Calculated properties

MoV₇ (space group P4/mmm, No. 123) was studied in PET-OMAD-S (machine-learned potential), where its lowest Γ-point phonon frequency excluding acoustic modes (imaginary reported as negative) equals 129.7 1/cm.
Nb₄Ta₂Al (space group C2/m, No. 12) was studied in PET-OMat-S (machine-learned potential), where its lowest Γ-point phonon frequency excluding acoustic modes (imaginary reported as negative) equals 83.89 1/cm.
PtRh₃V₂ (space group Cmmm, No. 65) was studied in MACE-MPA-0 (machine-learned potential), where its lowest Γ-point phonon frequency excluding acoustic modes (imaginary reported as negative) equals 93.99 1/cm.
Within BEEF-vdW, Sr2OPo (space group P4/nmm) is found to have a lowest Γ-point phonon frequency excluding acoustic modes (imaginary reported as negative) of 38.52 1/cm.
GeSi₇ (space group I4̄2m, No. 121) was studied in CHGNet 0.3.0 (machine-learned potential), where its lowest Γ-point phonon frequency excluding acoustic modes (imaginary reported as negative) equals 144.2 1/cm.
Within DFT-LDA, PbAu₇ (space group Fm3̄m, No. 225) is found to have a lowest Γ-point phonon frequency excluding acoustic modes (imaginary reported as negative) of 40.78 1/cm.
AlGaPd₂Co₂Re₂ (space group P4̄m2, No. 115) was studied in PET-OMat-S (machine-learned potential), where its lowest Γ-point phonon frequency excluding acoustic modes (imaginary reported as negative) equals 75.14 1/cm.
crystalline borazine (BNH₂) (at 2 GPa) was studied in r2SCAN+D3(BJ), where its lowest Γ-point phonon frequency excluding acoustic modes (imaginary reported as negative) equals 67.51 1/cm.
Mg₆BeTe₇ (space group R3, No. 146) was studied in GGA-PBEsol, where its lowest Γ-point phonon frequency excluding acoustic modes (imaginary reported as negative) equals 49.85 1/cm.
Within PET-OMat-S (machine-learned potential), Pd2Co13 (space group P-1) is found to have a lowest Γ-point phonon frequency excluding acoustic modes (imaginary reported as negative) of 109.7 1/cm.
BiAgSr₂ (space group Fm3̄m, No. 225) was studied in N12, where its lowest Γ-point phonon frequency excluding acoustic modes (imaginary reported as negative) equals 57.53 1/cm.
AlNi₃Mn₂S₈ (space group R3̄m, No. 166) was studied in PET-OMat-S (machine-learned potential), where its lowest Γ-point phonon frequency excluding acoustic modes (imaginary reported as negative) equals 123.5 1/cm.
GaAlNi₄Ti₂ (space group P4/mmm, No. 123) was studied in GGA-PBEsol, where its lowest Γ-point phonon frequency excluding acoustic modes (imaginary reported as negative) equals 92.63 1/cm.
Within GGA-PBEsol, Al₅PdLa (space group P4/mmm, No. 123) is found to have a lowest Γ-point phonon frequency excluding acoustic modes (imaginary reported as negative) of 120.2 1/cm.
Within PET-OMat-S (machine-learned potential), Al₃K₂ (space group I4/mmm, No. 139) is found to have a lowest Γ-point phonon frequency excluding acoustic modes (imaginary reported as negative) of 48.22 1/cm.
Within PET-OMAD-S (machine-learned potential), Sn₃Si₅ (space group Pmm2, No. 25) is found to have a lowest Γ-point phonon frequency excluding acoustic modes (imaginary reported as negative) of 46.22 1/cm.